First-principles data

We ran r2SCAN meta-GGA on CrAu14Ge (Amm2) and found that its volume is 17.4 Å³ per atom. When C6H4N2O5 (P212121) is calculated with r²SCAN+rVV10, the mean electron effective mass is 5.40 electron masses. When Sc2PdGa8 (P4/mmm) is calculated with r2SCAN meta-GGA, the electrons per atom (filled shells, Ga 4p) is 2.1 and the band centre from the Fermi level (filled shells, Ga 4p) is -3.96 eV. When BaAuAl2 (R3m, No. 160) is calculated with r2SCAN meta-GGA, the formation energy is -0.51 eV per atom.